Simulation summary

Crystal	Space group	Case	Functional	Remark	Result
ZrGeSb	P4/nmm	-	r2SCAN+SOC	-	N(E) within ~0.4 eV of EF 0.331 states/eV per atom
γ-MoC	P-6m2	-1% biaxial strain in the (0001) plane	r2SCAN	without LO-TO splitting	top zone-centre optical mode 621 1/cm
FeAuF₆	R-3	-1.6% biaxial strain parallel to (10-10)	r2SCAN+rVV10	-	total magnetic moment per atom 0.4 μ_B/atom
Li₃PSe₄	P-43m	in the Li₃PS₄ lattice	HSE06	-	theoretical band gap Eg 2.9 eV